Calculations on the (001) surface of Sc2InN3 (space group Immm) (19.2 Å film) with PET-MAD-S 1.6 (machine-learned potential) yield a surface formation energy of 2.86 J m⁻².
With MACE-MPA-0 (machine-learned potential), we obtain for the (11-20) surface of Ga2PSb (space group P3m1) (4.1 Å film) a surface formation energy of 0.37 J m⁻².
With PBEsol, we obtain for the (101) surface of Bi2O2Se (space group I4/mmm) (11.1 Å film) a surface formation energy of 0.51 J m⁻².
Calculations on the (001) surface plane of CsSbO2 (space group C2/c, No. 15) (9.4 Å film) with MACE-MPA-0 (machine-learned potential) yield a surface formation energy of 0.25 J m⁻².